First-principles data

LiCrSe2 (P-3m1) | DFT-PBE | density: 4.86 g/cm³ | energy above competing phases: -43 meV/atom | cohesive energy: 3.59 eV/atom
monoclinic CsNaLa2O4 (cesium sodium lanthanum oxide) (P21, monoclinic) | r²SCAN+rVV10 | density: 5.43 g/cm³ | cohesive energy: 5.52 eV/atom
CrFeAs2 (P21/m) | DFT (r2SCAN) | density: 6.90 g/cm³ | energy above competing phases: 56 meV/atom | cohesive energy: 3.67 eV/atom | states at Fermi level: 0.52 per eV per atom
orthorhombic LuPdSi (lutetium palladium silicide) (Pnma, orthorhombic) | DFT-PBE | density: 9.47 g/cm³ | energy above competing phases: 12 meV/atom | cohesive energy: 5.11 eV/atom | states at Fermi level: 0.44 per eV per atom